Calculated properties

formula  case  functional  remark  change in entropy from reactants to products at 298 K and 1 bar [J/(mol K)]  ΔZPE of reaction [kJ/mol]
gas-phase reaction RuO4 + Si(NH2)(OSiH3)3 → RuO3(OSi(OSiH3)3)(NH2)  second reactant: a molecular model of an amino group on oxide; surface modeled: silicon oxynitride  ωB97X-D3(BJ)  a species has a lower, rearranged form  -188.2  8.4
gas-phase oxidative addition Ir(C2H4)Cp + H2 → IrH2(C2H4)Cp  -  ωB97X-D3(BJ)  -  -126.0  24.8
homogeneous gas reaction NbBr$_{5}$ + CH$_{3}$ → NbBr$_{4}$ + CH$_{3}$Br (abstraction route)  -  ωB97X-D3(BJ)  -  21.5  17.5
the gas-phase ligand exchange Nb((CH3)3CN)(N(CH3)2)3 + SiH2Cl2 → Nb((CH3)3CN)(N(CH3)2)2Cl + SiH2ClN(CH3)2  -  ωB97X-D3(BJ)  -  15.2  4.0
TiI4 + SiHCl3 → Ti(SiCl3)I3 + HI (silylation, gas phase)  -  ωB97X-D3(BJ)  -  -10.8  -8.9
gas-phase H$_{2}$ activation by Ir(CH$_{2}$CHCH$_{2}$)(CO)$_{2}$ through oxidative addition to yield IrH$_{2}$(CH$_{2}$CHCH$_{2}$)(CO)$_{2}$  -  ωB97X-D3(BJ)  -  -118.7  19.8
gas-phase reaction MoOCl4 + SiCl(OSiH3)3 → Mo(OSi(OSiH3)3)Cl5  second reactant: a molecular model of a chloride; surface modeled: silica  ωB97X-D3(BJ)  -  -208.8  5.6
gas-phase reaction MoO2Br2 + Si(O)(OSiH3)2 → MoO2(OSiBr(OSiH3)2)Br  second reactant: a molecular model of a silanone, which is an Si=O; surface modeled: silica  ωB97X-D3(BJ)  -  -179.7  5.6
gas-phase reaction HfCl4 + SiH3NHSiH3 → Hf(N(SiH3)2)Cl3 + HCl  second reactant: a molecular model of an imide bridge; surface modeled: silicon nitride  ωB97X-D3(BJ)  -  -27.1  -9.1
gas-phase oxidative addition RhCp + H2O → RhHCp(OH)  -  ωB97X-D3(BJ)  -  -151.8  6.0
the gas-phase oxidative addition Rh(MeCp) + SiH2Cl2 → Rh(SiH2Cl)(MeCp)Cl  -  ωB97X-D3(BJ)  -  -178.1  5.9
the gas-phase oxidative addition Ru(Me-amd)2(CO) + HCl → RuH(Me-amd)2Cl(CO)  Me-amd: N,N'-dimethylacetamidinate  ωB97X-D3(BJ)  a species has a lower, rearranged form  -185.3  16.1
gas-phase proton-transfer reaction HfF$_{4}$ + HCl → HfClF$_{3}$ + HF  -  ωB97X-D3(BJ)  -  9.4  4.6
gas-phase proton-transfer reaction MoO$_{2}$Cl$_{2}$ + CH$_{3}$OH → MoO$_{2}$(CH$_{3}$O)Cl + HCl  -  ωB97X-D3(BJ)  -  -4.1  -10.4
the gas-phase reaction Si(CH3)3(OCH3) + Si(OH)3(Si(OH)3) → Si(CH3)3(Si(OH)3) + Si(OH)3(OCH3)  second reactant: a molecular model of an oxygen vacancy, which is an Si-Si bond; surface modeled: silica  ωB97X-D3(BJ)  -  18.1  0.0
the gas-phase reaction MoOCl4 + SiH3OH → Mo(OSiH3)(OH)Cl4  second reactant: a molecular model of a lone silanol, in its smallest model; surface modeled: silica  ωB97X-D3(BJ)  -  -162.4  5.9